compound, symmetry, system, theory, remark, result
amorphous phase of In-Ga-Zn-O with 1:3:6 cation stoichiometry, -, "O atom (bonded to 2 Ga and 1 Zn; 3.63 Å from the defect) at an O vacancy holding one H (charge -1; as H on metal; the missing O was bonded to 4 Zn; nearest metals Zn at 1.6 Å, Zn at 1.8 Å, Zn at 1.8 Å, Zn at 2.3 Å and Zn at 3.1 Å)", LAK on r²SCAN geometries, "such values missed their lab check; a learned potential made the glass; metals trap two of the electrons, and in HSE06 such forms are almost never as stable as charge +1; the sign means little, as η is near 1", quadrupole coupling C_Q of ¹⁷O -4.48 MHz
polar orthorhombic ZrO2 (space group Pca2₁), -, "film orientation (101), biaxial strain +2%, switching mode uniform, path with polar and spacer layers exchanged", r²SCAN+rVV10, -, mean travel of the anions relative to the cations 0.528 Å; effective charge of an anion over its travel -1.95 e
CdI2-type hafnium disulfide, -, "substitutional lithium impurity at the hafnium site, each chemical potential set to the energy per atom of the pure element", r²SCAN+rVV10 with HSE06 band edges, not checked against measurements, formation energy with Fermi level in mid gap 4.70 eV; most stable charge with Fermi level in mid gap -3 e
interstitial W atom in a-SiC:H with 42% H, -, "in charge state 0, mean value across supercells", DFT-r2SCAN, the glass is a bond-switching model; an electronic state is unsure; a saddle is unconfirmed, net spin moment (at the transition state of migration) 0.7 μB; distance from W to its nearest atom (at the transition state of migration) 1.68 Å; strain energy of the glass (at the transition state of migration) 14.40 eV
ZrF4(100) in the β phase, -, "reaction Zr* + DME(g) → Zr(DME)* (DME = 1,2-dimethoxyethane) at a top Zr atom (originally bonded to 6 F), surface unit cell of 1.54 nm²", rev-vdW-DF2//r²SCAN+rVV10, not checked against measurements, reaction energy of the ligand's uptake -1.44 eV
dissociation of adsorbed Si2Cl6 into 2 SiCl3* on Si-terminated tetragonal MoSi2(112) precovered with 9.7 O atoms nm⁻², -, 1.24 nm² surface supercell, harmonic transition-state theory on optB88-vdW//rev-vdW-DF2, "the same calculation in rev-vdW-DF2 missed its lab check on clean surfaces' barriers; the surface itself rearranges; the layer rearranges into a lower form than its reference; counts from the reactant's rearranged layer; the top may be too high, as its layer is in a higher form than the reactant's; the search may have missed a lower arrangement of the layer; may include a further rebuilding of the surface; a lower path may have been missed; only an estimate, as no saddle converged; may be too fast, as any rise to the separated fragments isn't counted", log10 of the forward rate constant in s⁻¹ (200 °C) -7.6; log10 of the forward rate constant in s⁻¹ (300 °C) -4.2; log10 of the forward rate constant in s⁻¹ (400 °C) -1.7
a-InGaZnO4 (6.9 OH/nm²), -, "band of the scissor of CH2 bonded to C and O (3 modes per cell) at the reacting site after the step O-H* + Si(OEt)4 → O-Si(OEt)3* + EtOH, 1.2 nm² supercell", DFT-PBEsol, "not checked against measurements; one small patch, and a learned potential made the glass; the product may have lower forms; rough, from few k-points", "infrared intensity (per cell, summed over both in-plane directions) 16 km/mol"
O₂Si≡Si• centre near the SiO2/Si(111) interface, -, "1.4 Å into the amorphous SiO2 from interface 1, total charge 0, reaction: Si• + NH3 → Si-NH2 + H", HSE06 + transition-state theory with a kT/h prefactor, "one path at one site in one model; the bonds that change differ from those named; the released atom ends up bonded, not free; only one step of a longer route, starting from an intermediate; not checked against measurements", log10 of the zero-point-corrected reverse rate per second (at 125 °C) 9.9; log10 of the zero-point-corrected reverse rate per second (at 400 °C) 11.3
amorphous phase of In-Ga-Zn-O with 2:1:3 cation stoichiometry, -, metal with a share of the trapped electrons at an O vacancy (charge 0), LAK on r²SCAN geometries, "such values missed their lab check, which had only other elements; a learned potential made the glass; some sites may ionize in a larger cell; some sites include a lasting rearrangement of the glass", size of the quadrupole coupling C_Q of ¹¹⁵In (mean over the 5 sites where it's bonded to 5 O) 226 MHz
GaF3(01-12) at its fivefold site, -, "reaction Ga* + 3 F* + Hacnac(g) → Ga vacancy + GaF2(acnac)(g) + HF(g) (acnac = 4-iminopent-2-en-2-olate) at a top Ga atom (originally bonded to 5 F), 2.01 nm² cell", ωB97M-V//r²SCAN+rVV10, r2SCAN+rVV10 missed its lab check on which materials etch, overall reaction energy per atom removed 3.39 eV
alpha-tin monoxide, -, "substitutional indium impurity at the tin site paired with a substitutional fluorine impurity at the oxygen site, charge 0, atom: In with 3 O at 2.30 to 2.44 Å and 1 F at 2.51 Å, part of the defect", DFT-r2SCAN, -, Bader charge of In (ground state) 0.81 e
product complex of the gas-phase abstraction Mo((CH3)3CN)2Cl2 + SiH3 → Mo((CH3)3CN)2Cl + SiH3Cl, -, doublet state, PW6B95-D3(BJ)//ωB97X-D3(BJ), not checked against measurements, enthalpy at 298 K relative to the separated reactants -78.3 kJ/mol
Si dangling bond (backed by two Si and one O) with added O near the interface of HfO2 on Si(001), -, "interface 2 (lower Si(001) face in contact with HfO2), 0.6 Å into the Si", DFT-HSE06, one site in one model; shallow levels aren't counted; a lower structure may be missing; the passivant also bonds to other atoms, stable charge across the gap of Si -1 e
a-Al2O3/a-In3GaZn2O8 stack, -, In atom (bonded to 5 O at 2.05 to 2.36 Å; 3.3 Å from the defect's centre; 0.4 Å into the amorphous In3GaZn2O8 from the interface) at C on O's site with added H (charge +7; 0.6 Å into the amorphous In3GaZn2O8 from the interface) in a stack, r²SCAN ΔSCF on HSE06 geometries, atoms' shifts narrowly missed their lab check; one small model of the interface; includes a wider rearrangement of the stack; an unsure alignment; atoms move off their sites, core-level In 3d binding-energy shift (relative to the same atom without the defect) 1.21 eV
hexagonal La2O3, P-3m1, "Al on La's site next to Zr on La's site, in its lowest form at each charge", DFT-HSE06, not checked against measurements, "relaxation volume (charge -1, Fermi level at the valence band top) -5.2 Å³; relaxation volume (charge -1, Fermi level at the conduction band bottom) -6.0 Å³; slope of the formation energy with tensile biaxial strain in the (001) plane (charge -1, Fermi level at the valence band top) 189 meV/%; slope of the formation energy with tensile strain under uniaxial stress along [100] (charge -1, Fermi level at the valence band top, minimum over orientations) -34 meV/%; slope of the formation energy with tensile strain under uniaxial stress along [100] (charge -1, Fermi level at the valence band top, maximum over orientations) 65 meV/%"
"aqueous cleavage of the In-O bond of In(OH)2(H2O)-OGa(OH)2(H2O) (a cluster model of an oxide of In, Ga, Zn or Sn, such as IGZO or ITO) by oxalic acid", -, "3 added explicit waters, c(etchant) = 1 mol/L, via initial addition of the new group to the metal", r²SCAN-D4/SMD//B3LYP-D4, "this method missed its lab check; the change with temperature is unreliable; the metal has fewer neighbors than in many solids, so may react far more easily than its film; the metal may hold too few waters; ωB97M-V's barriers on metals are below measured ones; forms with a further bridge, which can be much lower, were left out", "log10 of the Eyring rate per bond in s⁻¹ (80 °C, 1 mol/L of etchant) 4.8"